Calculated properties

According to DFT-r2SCAN, ScAgAu₃ (space group No. 8) has a D(EF) of 0.29 per eV per atom.
At the DFT-r2SCAN level, Sc₂AgSn₄ (space group No. 139) shows a D(EF) of 0.44 per eV per atom.
According to DFT-r2SCAN, PtAg₄Au (space group No. 12) has a D(EF) of 0.26 per eV per atom.
According to DFT-r2SCAN, DyAgSb₂ (space group No. 129) has a D(EF) of 0.28 per eV per atom.